Relaxed structures from a DFT study of an extra B atom in amorphous W2N

They can include metastable forms, forms that only their symmetry keeps from distorting, and reference structures, such as a clean host or a free molecule. Many lattices were held, and may come from another functional. Learned potentials proposed many of the starting structures, and made any amorphous part.

A cell of the glass with one added B atom (1 B, 36 N and 72 W atoms), relaxed in r2SCAN:
109
Lattice="11.146 -0.1408 -0.1651 -0.1446 11.2553 0.0448 -0.1724 0.0462 11.4868" pbc="T T T"
W 3.754 1.165 -0.04
W 6.712 1.22 0.366
N 0.512 5.698 0.516
W 1.357 7.509 0.548
W 7.223 8.387 0.473
W 3.701 4.198 0.627
W 10.294 8.969 0.582
W 4.352 7.724 0.669
W 6.442 5.718 0.99
B 10.487 4.98 1.081
N 3.133 6.055 1.23
W 8.472 3.785 1.269
W 5.339 10.327 1.298
W 9.508 0.69 1.452
N 3.314 11.071 1.485
W 8.848 6.7 1.734
N 1 9.229 1.662
N 0.495 0.933 1.839
W 5.756 3.226 1.911
W -0.043 2.914 2.025
N 7.052 9.719 2.077
W 1.57 5.211 2.285
W 2.88 9.402 2.431
W 4.626 1.064 2.694
N 4.224 7.854 2.765
W 4.409 5.853 2.872
W 6.347 7.935 2.939
W 8.913 9.457 2.926
W 0.307 10.59 3.15
W 7.316 0.481 3.173
W 0.277 7.749 3.207
N 1.462 3.225 3.339
W 10.052 4.932 3.351
W 7.12 5.147 3.493
W 8.764 2.601 3.6
N 5.276 4.096 3.798
W 3.231 3.523 4.037
N 0.784 5.845 4.048
W 8.738 7.111 4.304
N 0.762 0.886 4.438
N 3.188 10.004 4.365
N 4.091 1.696 4.512
W 6.144 2.406 4.742
N 5.851 8.981 4.653
W 4.989 10.719 4.825
W 2.6 6.123 4.934
W 10.057 0.171 4.971
W 0.375 2.732 5.144
N 9.884 3.657 5.106
W 1.731 8.793 5.064
W 7.647 9.842 5.229
W 10.391 8.857 5.537
W 2.136 0.033 5.581
W 6.297 7.231 5.689
W 8.235 4.582 5.828
W 5.156 4.838 5.785
W -0.138 6.151 5.848
N 3.011 7.732 6.087
W 8.271 1.565 6.257
W 3.92 2.083 6.554
N 3.915 11.193 6.608
W 2.267 4.324 6.74
W 8.652 7.264 6.866
N 5.322 8.404 7.041
W 6.052 0.073 7.21
N 9.69 5.415 7.164
N 0.715 3.117 7.308
W 6.385 2.95 7.37
W 4.124 6.756 7.437
W 1.491 7.401 7.459
W 0.633 10.248 7.512
N 9.987 8.699 7.658
W 8.695 10.286 7.665
W 10.508 1.657 7.754
W 6.768 5.595 8.119
W 8.751 3.698 8.359
W 0.236 4.992 8.391
N 2.134 9.357 8.356
W 3.237 0.109 8.495
W 4.279 4.201 8.482
W 6.472 8.348 8.51
N 10.522 11.076 8.537
N 6.975 10.398 8.809
N 8.166 6.983 8.878
W 2.102 2.391 8.989
W 7.7 1.165 9.155
W 5.021 1.833 9.339
N 0.397 6.965 9.302
W 3.617 8.617 9.272
W 9.979 7.848 9.529
W 2.301 6.094 9.563
N 0.13 2.317 9.882
N 10.044 4.429 9.866
W 5.307 6.22 10.148
W 5.355 10.398 10.108
N 2.07 0.392 10.166
W 6.683 3.69 10.329
N 3.767 4.938 10.287
W 9.637 10.781 10.33
N 5.583 8.265 10.502
W 8.554 5.661 10.554
W 9.395 2.529 10.696
N 2.608 7.926 10.758
N 8.324 0.606 11.135
N 2.353 2.819 11.164
W 0.694 3.921 11.163
W 0.609 0.975 11.337
N 5.072 2.693 11.329
N 8.837 7.626 11.284

A cell of the glass with one added B atom (1 B, 36 N and 72 W atoms), relaxed in r2SCAN:
109
Lattice="11.146 -0.1408 -0.1651 -0.1446 11.2553 0.0448 -0.1724 0.0462 11.4868" pbc="T T T"
N 10.057 7.053 -0.072
N 1.09 5.667 0.205
W 6.672 1.202 0.314
W 7.159 8.281 0.435
W 0.922 7.567 0.474
W 3.756 4.05 0.693
W 10.114 9.04 0.702
W 4.091 7.624 0.814
W 6.411 5.758 1.053
W 5.307 10.238 1.069
N 3.255 5.844 1.344
N 3.293 10.967 1.347
W 9.464 0.673 1.432
W 8.411 3.701 1.353
W 8.896 6.614 1.613
N 0.894 9.266 1.732
N 0.453 0.968 1.818
W 11.059 2.804 1.771
W 5.797 3.179 1.96
N 6.946 9.666 2.018
W 1.564 5.162 2.196
W 2.801 9.389 2.459
W 4.575 0.961 2.638
N 4.086 7.778 2.923
W 8.764 9.424 2.898
W 4.396 5.773 2.995
W 6.192 7.925 3.027
W 7.198 0.464 3.078
W 10.017 4.951 3.224
W 0.201 7.761 3.212
W 0.225 10.636 3.152
N 1.41 3.236 3.289
W 7.077 5.13 3.523
W 8.681 2.587 3.66
N 5.267 4.024 3.847
N 0.763 5.873 3.927
W 3.151 3.471 4.033
W 8.703 7.115 4.298
N 0.691 0.935 4.426
N 3.123 9.992 4.396
N 4.002 1.644 4.451
W 6.085 2.336 4.748
W 9.928 0.205 4.807
W 4.96 10.662 4.834
W 2.531 6.176 4.901
N 5.713 8.875 4.887
N 9.934 3.794 5.005
W 0.363 2.773 5.111
W 1.701 8.793 5.107
W 7.553 9.786 5.206
W 10.323 8.935 5.431
W 2.136 0.085 5.522
W 10.97 5.92 5.603
W 6.357 7.104 5.671
W 8.23 4.565 5.845
W 5.119 4.809 5.807
N 3.019 7.755 6.113
W 8.204 1.617 6.235
W 3.879 2.077 6.541
W 2.212 4.289 6.632
N 3.908 11.168 6.594
W 8.838 7.207 6.884
W 6.069 0.243 7.078
N 9.717 5.349 7.171
N 0.669 3.119 7.263
W 6.343 3.069 7.398
W 4.066 6.697 7.443
N 10.056 8.788 7.517
W 0.63 10.248 7.458
W 1.505 7.268 7.561
N 5.819 7.709 7.567
W 8.653 10.329 7.593
W 10.449 1.696 7.718
W 6.65 5.766 8.13
N 2.083 9.364 8.341
W 8.746 3.737 8.353
W 0.277 5.017 8.398
N 10.5 11.111 8.439
W 3.203 0.093 8.451
W 4.152 4.259 8.542
N 6.87 10.393 8.608
W 2.034 2.402 8.923
N 8.31 6.836 8.882
W 7.671 1.251 9.121
N 0.299 7.029 9.221
W 6.928 8.344 9.174
W 4.955 1.91 9.317
W 3.474 8.607 9.423
W 9.808 8.127 9.462
N 0.079 2.324 9.841
N 10.014 4.473 9.908
W 2.211 6.264 9.913
W 5.347 10.671 9.911
N 2.004 0.386 10.109
W 9.573 10.836 10.204
W 6.619 3.784 10.302
N 3.624 4.901 10.348
W 5.181 6.292 10.287
W 8.454 5.634 10.513
W 9.374 2.568 10.712
B 5.252 8.623 10.708
N 8.449 9.136 10.701
N 2.339 8.124 10.936
N 8.308 0.684 11.093
N 2.296 2.776 11.117
W 0.653 3.922 11.099
W 0.597 1.027 11.332
W 3.509 1.188 11.406
N 5.051 2.68 11.362

A cell of the glass after its guest was taken out (36 N and 72 W atoms), relaxed in r2SCAN:
108
Lattice="11.146 -0.1408 -0.1651 -0.1446 11.2553 0.0448 -0.1724 0.0462 11.4868" pbc="T T T"
N 10.037 7.056 -0.078
N 1.07 5.668 0.227
W 7.017 8.306 0.24
W 6.678 1.224 0.307
W 0.924 7.577 0.452
W 3.752 4.062 0.7
W 10.108 9.041 0.68
W 4.116 7.593 0.876
W 6.388 5.807 1.037
W 5.261 10.231 1.009
W 8.41 3.788 1.336
W 9.461 0.681 1.397
N 3.214 5.859 1.359
N 3.266 10.987 1.359
W 8.866 6.642 1.6
N 0.895 9.246 1.744
N 0.449 0.971 1.835
W 11.028 2.804 1.807
N 6.944 9.64 1.913
W 5.804 3.186 1.965
W 1.535 5.164 2.211
W 2.808 9.416 2.499
W 4.518 0.962 2.645
W 8.752 9.43 2.839
W 7.116 0.386 2.968
W 4.384 5.747 3.002
N 4.069 7.769 2.956
W 6.132 8.028 2.996
W 0.222 10.628 3.147
W 0.169 7.751 3.202
N 1.392 3.221 3.322
W 9.979 4.943 3.314
W 7.053 5.152 3.531
W 8.597 2.532 3.588
N 5.269 4.01 3.857
N 0.75 5.882 3.947
W 3.132 3.468 4.048
W 8.689 7.142 4.303
N 3.079 9.969 4.444
N 0.671 0.906 4.473
N 3.993 1.643 4.453
W 9.88 0.216 4.749
W 6.078 2.303 4.746
W 4.921 10.65 4.821
W 2.563 6.196 4.918
N 5.679 8.855 4.901
N 9.738 3.586 4.999
W 0.293 2.769 5.122
W 1.656 8.759 5.15
W 7.525 9.798 5.167
W 10.276 8.96 5.4
W 2.092 0.032 5.602
W 6.363 7.109 5.63
W 8.215 4.579 5.847
W 5.119 4.806 5.813
W -0.071 6.187 5.806
N 3.056 7.764 6.144
W 8.237 1.645 6.232
W 3.873 2.057 6.548
W 2.186 4.268 6.596
N 3.9 11.159 6.605
W 8.856 7.189 6.881
W 6.061 0.238 7.078
N 9.782 5.345 7.109
N 0.634 3.129 7.3
W 6.354 3.081 7.382
W 4.12 6.689 7.449
N 5.849 7.7 7.532
N 10.035 8.802 7.467
W 8.661 10.361 7.54
W 1.59 7.352 7.624
W 0.734 10.092 7.555
W 10.434 1.667 7.766
W 6.686 5.757 8.127
W 8.781 3.753 8.337
W 0.343 5.06 8.385
N 10.536 11.059 8.4
W 3.253 0.072 8.486
W 4.106 4.234 8.52
N 2.283 9.325 8.459
N 6.919 10.427 8.586
W 2.01 2.379 8.931
N 8.335 6.84 8.878
W 7.674 1.257 9.106
W 6.947 8.364 9.113
W 4.979 1.9 9.299
N 0.361 7.102 9.301
W 9.839 8.149 9.445
W 3.71 8.612 9.591
N 0.047 2.289 9.879
N 10.047 4.501 9.866
W 2.232 6.267 9.957
W 5.399 10.587 9.958
N 2.017 0.395 10.095
W 6.595 3.797 10.247
W 9.598 10.846 10.153
N 3.629 4.88 10.346
W 5.185 6.258 10.252
W 8.463 5.627 10.535
W 9.334 2.668 10.744
N 8.47 9.169 10.671
N 2.418 8.114 10.996
N 8.334 0.741 11.055
N 2.287 2.768 11.129
W 0.652 3.924 11.099
N 5.062 2.699 11.349
W 0.629 1.031 11.352
W 3.527 1.191 11.389

A cell of the glass after its guest was taken out (36 N and 72 W atoms), relaxed in r2SCAN:
108
Lattice="11.146 -0.1408 -0.1651 -0.1446 11.2553 0.0448 -0.1724 0.0462 11.4868" pbc="T T T"
N 10.084 7.041 -0.082
W 3.681 1.123 -0.046
N 1.092 5.635 0.177
W 7.096 8.362 0.263
W 6.682 1.213 0.354
W 0.981 7.525 0.45
W 3.762 4.079 0.687
W 10.154 9.008 0.712
W 4.181 7.635 0.76
W 6.453 5.816 0.941
W 5.314 10.282 1.177
N 3.259 5.907 1.323
W 9.467 0.686 1.435
W 8.427 3.683 1.37
N 3.323 11.021 1.482
W 8.88 6.651 1.58
N 0.931 9.263 1.715
N 0.452 0.949 1.851
W 5.825 3.253 1.947
W -0.055 2.939 1.97
N 7.008 9.607 1.953
W 1.577 5.173 2.194
W 2.815 9.369 2.445
W 4.617 1.077 2.661
N 4.144 7.798 2.866
W 8.817 9.441 2.916
W 4.415 5.792 2.957
W 6.272 7.914 2.982
W 7.275 0.537 3.142
W 10.025 4.972 3.195
W 0.226 7.741 3.191
W 0.249 10.611 3.166
N 1.442 3.242 3.323
W 7.095 5.191 3.523
W 8.758 2.621 3.692
N 5.295 4.094 3.858
N 0.774 5.855 3.936
W 3.199 3.498 4.051
W 8.71 7.129 4.283
N 0.721 0.911 4.445
N 3.138 10.025 4.354
N 4.103 1.696 4.496
N 5.773 8.962 4.696
W 6.13 2.409 4.763
W 4.959 10.736 4.797
W 9.984 0.197 4.907
W 2.526 6.137 4.916
N 10.005 3.858 5.037
W 0.39 2.759 5.135
W 1.727 8.777 5.07
W 7.583 9.833 5.193
W 10.366 8.865 5.497
W 2.098 0.028 5.588
W 10.938 5.934 5.597
W 6.272 7.232 5.748
W 5.128 4.844 5.848
W 8.238 4.576 5.854
N 2.994 7.707 6.085
W 8.205 1.557 6.268
W 3.901 2.072 6.56
N 3.858 11.189 6.587
W 2.24 4.319 6.732
W 8.639 7.249 6.884
W 5.971 0.041 7.193
N 9.677 5.424 7.184
N 5.29 8.434 7.161
N 0.68 3.118 7.274
W 6.336 2.971 7.408
W 4.101 6.765 7.481
W 1.491 7.295 7.537
W 0.623 10.216 7.509
N 10.017 8.704 7.566
W 8.636 10.256 7.611
W 10.469 1.666 7.716
W 6.683 5.589 8.17
W 8.76 3.656 8.327
W 0.223 5.034 8.395
N 2.096 9.311 8.376
W 3.171 0.077 8.48
N 10.492 11.077 8.473
W 4.18 4.201 8.553
W 6.495 8.345 8.609
N 6.915 10.404 8.759
N 8.113 6.918 8.907
W 2.068 2.359 8.96
W 7.632 1.143 9.145
N 0.289 7.059 9.218
W 4.978 1.811 9.354
W 3.574 8.599 9.412
W 9.716 8.054 9.48
W 2.189 6.19 9.797
N 0.084 2.281 9.852
N 10.033 4.433 9.886
W 5.305 10.405 10.098
N 2.007 0.343 10.169
W 5.177 6.308 10.18
W 9.571 10.793 10.222
W 6.615 3.752 10.32
N 3.638 4.92 10.349
W 8.503 5.579 10.476
W 9.348 2.555 10.722
N 8.47 9.133 10.76
N 2.424 8.043 10.905
N 8.302 0.655 11.116
N 2.309 2.772 11.139
W 0.642 3.883 11.112
W 0.589 0.997 11.356
N 5.043 2.675 11.368

A cell of the glass with one added B atom (1 B, 36 N and 72 W atoms), relaxed in r2SCAN:
109
Lattice="11.2979 0.0015 0.185 0.0006 11.2636 0.0506 0.1836 0.0491 11.0177" pbc="T T T"
W 3.041 0.746 0.164
N 3.483 10.023 0.168
N 7.274 0.57 0.478
W 6.749 9.82 0.542
N 7.148 7.83 0.56
W 10.657 4.336 0.706
N 2 8.03 0.701
N 7.217 3.108 0.756
W 3.491 5.36 0.976
W 10.984 1.217 1.097
N 1.31 5.186 1.132
W 8.53 6.449 1.14
W 0.248 7.053 1.16
W 1.588 9.903 1.325
W 5.743 1.496 1.535
W 1.686 3.116 1.47
W 5.94 4.548 1.545
N 8.483 9.84 1.681
W 5.612 7.389 1.777
W 4.448 9.939 2.008
N 11.039 10.653 2.006
W 8.166 0.505 2.261
W 8.379 3.993 2.327
N 9.38 2.038 2.575
W 2.95 7.751 2.562
W 10.147 8.892 2.595
N 0.78 1.713 2.7
W 3.033 0.888 2.779
W 3.886 3.326 2.954
N 8.628 7.546 3.051
W 1.706 5.353 3.239
W 10.152 5.942 3.29
N 6.769 1.612 3.387
W 10.665 3.32 3.492
W 7.221 6.202 3.633
W 7.524 9.34 3.591
W 0.545 11.091 3.584
W 4.533 5.763 3.676
W 5.463 0.176 3.933
W 0.761 8.044 4.067
N 8.766 11.07 4.24
W 6.196 3.347 4.381
W 8.49 1.926 4.542
W 1.506 2.662 4.533
W 5.117 8.347 4.507
W 2.821 9.827 4.482
N 2.179 0.68 4.724
W 9.388 7.582 5.148
W 8.573 4.585 5.225
N 6.361 9.969 5.179
N 0.839 9.851 5.332
W 0.272 5.258 5.389
W 10.014 10.092 5.364
W 3.326 4.311 5.484
W 2.838 6.979 5.45
W 3.814 1.621 5.602
N 7.707 6.607 5.979
W 5.72 5.907 6.109
W 10.551 2.713 6.228
N 6.788 4.108 6.292
W 0.827 0.513 6.421
N 8.737 1.52 6.44
B 11.214 7.43 6.379
W 4.662 10.441 6.402
W 7.182 8.537 6.501
W 1.738 9.068 7.05
N 8.697 9.966 7.011
N 9.507 4.305 7.113
N 5.027 1.178 7.257
W 5.212 3.336 7.286
W 1.67 3.368 7.455
N 2.756 7.275 7.489
W 8.053 2.982 7.634
W 9.218 6.289 7.578
W 4.71 7.869 7.591
W 9.738 0.316 7.662
W 0.888 6.416 7.814
N 5.895 9.6 7.782
W 3.49 5.372 8.011
W 10.166 8.72 8.004
W 3.181 0.798 8.217
N 1.225 1.333 8.166
N 7.574 5.746 8.686
N 2.26 9.996 8.797
W 7.659 9.998 8.801
N 7.942 1.268 8.905
W 10.5 3.968 8.914
N 6.56 3.446 8.974
W 5.853 1.451 9.132
W 4.421 10.002 9.199
W 5.674 5.472 9.345
N 9.788 10.404 9.38
W 0.509 10.884 9.379
N 5.653 7.452 9.46
W 7.783 7.637 9.605
W 3.656 3.244 9.81
W 1.244 8.363 9.842
W 1.169 2.269 9.927
N 6.108 10.771 9.932
W 1.612 5.1 10.019
N 3.208 6.339 10.049
W 10.395 6.569 10.056
W 8.106 4.562 10.297
W 8.634 2 10.617
N 10.511 2.633 10.621
N 4.921 1.811 10.792
W 4.066 7.968 10.766
N 4.979 4.404 10.868
W 9.906 9.052 10.854

A cell of the glass with one added B atom (1 B, 36 N and 72 W atoms), relaxed in r2SCAN:
109
Lattice="11.2979 0.0015 0.185 0.0006 11.2636 0.0506 0.1836 0.0491 11.0177" pbc="T T T"
W 3.293 0.823 0.183
N 3.565 10.092 0.191
W 10.598 4.23 0.607
N 6.996 7.793 0.644
W 6.716 9.86 0.645
N 7.15 3.192 0.816
N 1.88 8.175 0.783
N 7.516 0.51 0.959
W 10.903 1.367 1.04
W 3.409 5.448 0.975
N 1.244 5.169 1.106
W 8.543 6.5 1.204
W 0.238 6.949 1.164
W 1.552 10.101 1.232
W 5.812 1.513 1.384
W 1.664 3.184 1.49
B 10.712 10.493 1.537
W 5.877 4.624 1.581
N 8.386 9.551 1.716
W 5.493 7.441 1.864
W 4.483 10.005 2.077
W 8.339 4.01 2.34
W 8.96 0.068 2.386
N 9.261 2.121 2.495
N 0.85 1.643 2.587
W 2.82 7.791 2.63
W 10.09 8.762 2.68
W 3.017 0.908 2.792
W 3.851 3.318 2.923
N 8.604 7.443 3.192
N 6.646 1.622 3.254
W 1.665 5.329 3.252
W 10.163 5.888 3.359
W 0.467 11.053 3.409
W 10.636 3.235 3.508
W 4.458 5.756 3.707
W 7.141 6.161 3.718
W 7.495 9.248 3.677
W 5.509 0.19 3.989
W 0.678 7.918 4.251
W 8.35 1.809 4.42
W 6.118 3.289 4.367
N 8.51 10.964 4.378
W 1.508 2.638 4.513
W 2.775 9.846 4.507
W 5.036 8.325 4.556
N 2.086 0.642 4.698
W 8.459 4.493 5.19
N 6.272 9.931 5.202
W 9.394 7.413 5.289
N 0.756 9.789 5.289
W 9.949 9.963 5.379
W 3.829 1.545 5.543
W 3.303 4.27 5.493
W 0.201 5.133 5.476
W 2.798 6.95 5.471
N 7.6 6.565 6.03
W 10.464 2.579 6.143
W 5.671 5.844 6.178
N 6.814 3.915 6.308
W 0.74 0.455 6.415
N 8.596 1.518 6.396
W 7.115 8.538 6.514
W 4.631 10.411 6.464
N 9.679 4.312 6.917
N 8.656 9.928 7.033
W 1.95 9.26 7.077
N 5.106 1.163 7.208
W 5.158 3.311 7.264
W 1.672 3.275 7.454
N 2.693 7.362 7.491
W 9.126 6.139 7.598
W 0.715 6.644 7.594
W 9.592 0.327 7.681
W 4.665 7.86 7.669
W 8.172 2.932 7.83
N 5.893 9.571 7.846
W 3.318 5.439 7.977
W 10.134 8.627 8.046
W 3.284 0.821 8.185
N 1.293 1.259 8.15
N 7.514 5.844 8.725
W 10.573 3.958 8.784
W 7.664 9.891 8.88
N 2.377 10.049 8.881
N 8.185 1.295 9.047
N 6.636 3.551 9.028
W 6.014 1.534 9.132
W 5.633 5.469 9.198
W 4.54 10.117 9.297
N 9.768 10.313 9.361
W 0.476 10.747 9.362
N 5.546 7.415 9.568
W 3.701 3.326 9.789
W 7.685 7.595 9.774
W 1.272 8.312 9.821
W 1.325 2.311 9.895
W 1.542 5.16 9.96
W 10.38 6.529 10.039
N 6.264 10.9 10.032
N 3.02 6.505 10.068
N 10.555 2.533 10.35
W 8.117 4.608 10.375
W 8.639 2.023 10.809
N 5.005 2.105 10.789
N 4.949 4.642 10.85
W 3.98 8.071 10.825
N 1.422 0.468 10.879
W 9.958 9.026 10.945

A cell of the glass after its guest was taken out (36 N and 72 W atoms), relaxed in r2SCAN:
108
Lattice="11.2979 0.0015 0.185 0.0006 11.2636 0.0506 0.1836 0.0491 11.0177" pbc="T T T"
W 3.254 0.77 0.195
N 3.584 10.062 0.199
W 10.592 4.188 0.593
N 7.057 7.807 0.629
W 6.783 9.865 0.646
N 7.155 3.181 0.822
N 1.895 8.155 0.775
N 7.523 0.51 0.992
W 3.41 5.437 0.977
W 10.883 1.341 1.095
N 1.23 5.18 1.104
W 0.244 6.989 1.148
W 8.555 6.479 1.198
W 1.49 10.067 1.338
W 5.804 1.492 1.387
W 1.655 3.186 1.492
W 5.881 4.621 1.581
N 8.553 9.61 1.623
W 5.536 7.442 1.842
W 4.489 9.988 2.078
W 9.039 0.088 2.386
W 8.325 4.028 2.36
N 9.27 2.152 2.523
N 0.838 1.66 2.584
W 2.839 7.78 2.621
W 10.099 8.769 2.697
W 3.041 0.907 2.783
W 3.844 3.325 2.925
N 8.608 7.474 3.153
N 6.616 1.65 3.258
W 1.664 5.33 3.257
W 10.167 5.913 3.368
W 0.463 11.084 3.419
W 10.636 3.271 3.516
W 7.481 9.266 3.631
W 4.467 5.766 3.707
W 7.148 6.189 3.712
W 5.496 0.197 3.985
W 0.687 7.949 4.221
N 8.478 10.994 4.344
W 8.342 1.837 4.401
W 6.104 3.31 4.376
W 1.499 2.618 4.536
W 5.033 8.329 4.547
W 2.77 9.83 4.522
N 2.079 0.622 4.664
W 8.454 4.518 5.217
N 6.275 9.935 5.184
W 9.376 7.427 5.278
N 0.738 9.786 5.282
W 9.915 9.983 5.341
W 3.823 1.559 5.549
W 3.293 4.277 5.497
W 0.202 5.164 5.479
W 2.789 6.952 5.471
N 7.602 6.575 6.031
W 10.465 2.601 6.15
W 5.667 5.852 6.169
N 6.802 3.932 6.317
W 0.721 0.429 6.418
N 8.6 1.538 6.379
W 7.1 8.543 6.498
W 4.624 10.416 6.46
N 9.671 4.314 6.94
N 8.632 9.938 7
W 1.937 9.25 7.093
N 5.093 1.159 7.218
W 5.161 3.308 7.271
W 1.679 3.262 7.472
N 2.698 7.347 7.494
W 9.599 0.328 7.636
W 9.124 6.143 7.607
W 0.726 6.628 7.608
W 4.666 7.866 7.671
W 8.158 2.933 7.834
N 5.894 9.587 7.835
W 3.336 5.428 7.992
W 10.121 8.644 8
W 3.266 0.797 8.186
N 1.278 1.252 8.152
N 7.515 5.835 8.745
W 10.583 3.951 8.793
W 7.661 9.925 8.863
N 2.381 10.054 8.89
N 8.17 1.285 9.045
N 6.625 3.543 9.033
W 6.009 1.517 9.127
W 5.626 5.469 9.235
W 4.541 10.106 9.3
N 9.769 10.304 9.303
W 0.459 10.733 9.365
N 5.57 7.426 9.554
W 7.721 7.614 9.743
W 3.688 3.294 9.802
W 1.283 8.331 9.814
W 1.315 2.263 9.92
W 1.544 5.137 9.97
W 10.389 6.545 10.034
N 6.257 10.888 10.048
N 3.041 6.474 10.066
N 10.554 2.516 10.358
W 8.126 4.601 10.387
N 4.978 2.048 10.787
W 8.635 1.997 10.825
W 3.993 8.049 10.821
N 4.943 4.597 10.861
W 9.977 9.06 10.921
N 1.341 0.399 10.963

A cell of the glass after its guest was taken out (36 N and 72 W atoms), relaxed in r2SCAN:
108
Lattice="11.2979 0.0015 0.185 0.0006 11.2636 0.0506 0.1836 0.0491 11.0177" pbc="T T T"
W 3.141 0.799 0.179
N 3.508 10.056 0.195
N 7.222 0.631 0.649
W 10.637 4.372 0.641
N 7.136 7.864 0.581
W 6.766 9.872 0.614
N 2.013 8.015 0.687
N 7.199 3.171 0.768
W 3.429 5.372 0.943
N 1.281 5.158 1.094
W 10.841 1.134 1.237
W 8.573 6.502 1.156
W 0.297 7.035 1.175
W 1.652 3.088 1.42
W 1.74 9.865 1.377
W 5.898 4.568 1.547
W 5.611 1.649 1.579
N 8.593 9.791 1.651
W 5.599 7.407 1.772
N 11.183 10.558 1.939
W 4.531 9.951 2.045
W 8.389 0.443 2.19
W 8.365 4.067 2.324
N 9.366 2.159 2.526
W 2.931 7.732 2.616
W 10.2 8.847 2.631
N 0.768 1.684 2.675
W 3.026 0.904 2.763
W 3.827 3.328 2.941
N 8.646 7.554 3.115
W 1.68 5.322 3.241
N 6.793 1.525 3.276
W 10.195 5.963 3.322
W 10.679 3.364 3.478
W 7.203 6.218 3.638
W 7.553 9.337 3.588
W 0.535 11.05 3.602
W 4.51 5.765 3.656
W 5.471 0.15 3.947
W 0.743 7.965 4.196
N 8.751 11.021 4.218
W 6.181 3.3 4.276
W 8.454 1.915 4.438
W 1.476 2.617 4.53
W 5.139 8.355 4.515
W 2.826 9.806 4.484
N 2.146 0.63 4.719
W 8.501 4.579 5.188
W 9.414 7.52 5.211
N 6.381 9.987 5.181
W 2.847 6.92 5.442
N 0.828 9.772 5.391
W 10.015 10.049 5.406
W 3.313 4.274 5.473
W 0.201 5.166 5.531
W 3.799 1.603 5.572
N 7.674 6.619 6.029
W 5.739 5.876 6.098
W 10.529 2.633 6.156
N 8.659 1.558 6.343
N 6.83 3.965 6.259
W 0.769 0.486 6.408
W 4.671 10.443 6.428
W 7.195 8.587 6.493
N 9.678 4.328 6.956
N 8.705 10.005 7.018
W 1.997 9.221 7.076
N 5.057 1.205 7.201
W 5.209 3.363 7.248
W 1.642 3.297 7.501
N 2.728 7.308 7.464
W 9.151 6.212 7.562
W 0.78 6.606 7.636
W 4.703 7.861 7.585
W 9.566 0.436 7.736
W 8.184 2.931 7.818
N 5.892 9.579 7.803
W 3.421 5.375 7.97
W 10.14 8.681 8.02
N 1.264 1.321 8.145
W 3.21 0.79 8.182
N 7.503 5.817 8.687
W 7.665 9.973 8.834
N 7.963 1.236 8.95
W 10.486 3.956 8.886
N 2.34 10.065 8.863
N 6.577 3.508 8.973
W 5.883 1.476 9.082
W 0.43 10.882 9.191
W 5.617 5.469 9.323
W 4.457 10.027 9.254
N 9.758 10.373 9.413
N 5.63 7.455 9.451
W 7.755 7.618 9.665
W 3.62 3.255 9.787
W 1.227 8.428 9.846
W 1.566 5.139 9.935
W 1.106 2.195 9.963
N 3.179 6.357 10.013
W 10.397 6.556 10.013
N 6.158 10.807 9.971
W 8.086 4.626 10.301
W 8.608 2.062 10.655
N 10.489 2.607 10.716
N 4.975 1.88 10.758
W 4.065 7.965 10.784
N 4.928 4.418 10.861
W 10.039 8.981 10.872

A cell of the glass after its guest was taken out (36 N and 72 W atoms), relaxed in r2SCAN:
108
Lattice="11.2979 0.0015 0.185 0.0006 11.2636 0.0506 0.1836 0.0491 11.0177" pbc="T T T"
W 3.276 0.742 0.224
N 3.61 10.04 0.18
W 10.617 4.193 0.637
N 7.104 7.845 0.646
N 1.908 8.148 0.741
W 6.806 9.903 0.669
N 7.345 0.611 0.761
N 7.184 3.179 0.812
W 3.429 5.422 0.982
W 10.785 1.268 1.139
N 1.24 5.185 1.102
W 8.589 6.508 1.179
W 0.252 7.014 1.161
W 1.385 10.041 1.329
W 5.664 1.63 1.533
W 1.629 3.169 1.533
W 5.874 4.567 1.583
N 8.636 9.69 1.634
W 5.555 7.41 1.814
W 4.494 9.964 2.051
W 8.605 0.335 2.262
W 8.348 4.05 2.361
N 0.772 1.649 2.594
N 9.333 2.181 2.628
W 2.846 7.79 2.588
W 10.147 8.857 2.716
W 3.03 0.873 2.798
W 3.823 3.314 2.962
W 1.685 5.356 3.239
N 8.631 7.512 3.16
N 6.803 1.479 3.26
W 10.178 5.963 3.362
W 0.425 11.059 3.417
W 10.655 3.353 3.558
W 7.542 9.303 3.622
W 4.475 5.765 3.695
W 7.16 6.192 3.673
W 5.449 0.183 3.965
W 0.721 7.969 4.217
W 6.159 3.237 4.295
N 8.615 10.982 4.33
W 8.404 1.827 4.489
W 5.064 8.352 4.513
W 2.759 9.833 4.476
W 1.493 2.611 4.555
N 2.047 0.616 4.669
W 8.475 4.559 5.239
N 6.314 9.962 5.163
W 9.386 7.431 5.282
N 0.763 9.763 5.354
W 9.977 9.972 5.414
W 3.292 4.287 5.488
W 0.271 5.19 5.456
W 2.796 6.968 5.476
W 3.775 1.573 5.573
N 7.615 6.564 6.044
W 5.68 5.858 6.131
W 10.485 2.631 6.201
N 6.795 3.914 6.252
W 0.749 0.446 6.441
N 8.643 1.507 6.418
W 4.626 10.41 6.431
W 7.115 8.545 6.479
N 9.65 4.302 6.988
N 8.632 9.934 7.011
W 1.982 9.26 7.071
N 5.059 1.17 7.201
W 5.168 3.337 7.259
W 1.674 3.242 7.494
N 2.694 7.332 7.522
W 9.09 6.118 7.637
W 0.732 6.622 7.614
W 4.672 7.857 7.617
W 9.646 0.305 7.657
W 8.133 2.946 7.806
N 5.883 9.574 7.798
W 3.363 5.396 7.988
W 10.114 8.624 8.034
W 3.219 0.754 8.168
N 1.242 1.241 8.192
W 10.57 3.947 8.844
N 7.475 5.845 8.77
W 7.644 9.922 8.844
N 2.364 10.045 8.909
N 8.097 1.272 8.993
W 5.98 1.472 9.045
N 6.58 3.532 8.982
W 5.588 5.486 9.312
W 4.519 10.063 9.262
N 9.756 10.302 9.307
W 0.455 10.721 9.432
N 5.579 7.467 9.507
W 7.724 7.629 9.747
W 3.686 3.246 9.799
W 1.295 8.316 9.788
W 1.325 2.247 9.964
W 1.554 5.119 9.989
W 10.399 6.54 10.031
N 6.222 10.838 9.999
N 3.091 6.42 10.068
N 10.567 2.513 10.416
W 8.112 4.633 10.387
N 5.029 1.933 10.743
W 8.634 2.062 10.718
W 4.01 8.019 10.816
N 4.931 4.488 10.877
W 9.996 9.091 10.932
N 1.34 0.411 11.013
